Calculated properties

Within a fit to the RPA's screening (on r2SCAN's bands), Ca₃Ga₂P₄ (C2/c) is found to have an inverse range of the screening of 1.24 Å⁻¹. cubic Zn₃N₂ was studied in a fit to the RPA's screening (on r2SCAN's bands), where its inverse range of the screening equals 1.36 Å⁻¹. Within a fit to the RPA's screening (on r2SCAN's bands), Sr₃Al₂O₆ (C2/c) is found to have an inverse range of the screening of 1.38 Å⁻¹. Within a fit to the RPA's screening (on r2SCAN's bands), HgZn₃O₄ (Pmn2₁) is found to have an inverse range of the screening of 1.29 Å⁻¹. Within a fit to the RPA's screening (on r2SCAN's bands), ScSbSe₃ (Pnma) is found to have an inverse range of the screening of 1.21 Å⁻¹. chalcopyrite CdSiAs₂ was studied in a fit to the RPA's screening (on r2SCAN's bands), where its inverse range of the screening equals 1.20 Å⁻¹. Within a fit to the RPA's screening (on r2SCAN's bands), MoTeSe (P-3m1) is found to have an inverse range of the screening of 1.32 Å⁻¹. CdZn₂Te₃ (Cc) was studied in a fit to the RPA's screening (on r2SCAN's bands), where its inverse range of the screening equals 1.15 Å⁻¹. NaTa3O8 (Ibam) was studied in a fit to the RPA's screening (on r2SCAN's bands), where its inverse range of the screening equals 1.40 Å⁻¹. δ-GaSe (P63mc) was studied in a fit to the RPA's screening (on r2SCAN's bands), where its inverse range of the screening equals 1.19 Å⁻¹. Within a fit to the RPA's screening (on r2SCAN's bands), Ca₂Ge₇O₁₆ (P-4b2) is found to have an inverse range of the screening of 1.39 Å⁻¹. Mg₂CdZn₂Se₅ (Imm2) was studied in a fit to the RPA's screening (on r2SCAN's bands), where its inverse range of the screening equals 1.18 Å⁻¹. HfZrO₄ (P-4m2) was studied in a fit to the RPA's screening (on r2SCAN's bands), where its inverse range of the screening equals 1.50 Å⁻¹. Within a fit to the RPA's screening (on r2SCAN's bands), In3AsTeSe2 (Cm) is found to have an inverse range of the screening of 1.14 Å⁻¹. Within a fit to the RPA's screening (on r2SCAN's bands), InSbS (C2/m) is found to have an inverse range of the screening of 1.17 Å⁻¹. B3 ZnO was studied in a fit to the RPA's screening (on r2SCAN's bands), where its inverse range of the screening equals 1.38 Å⁻¹.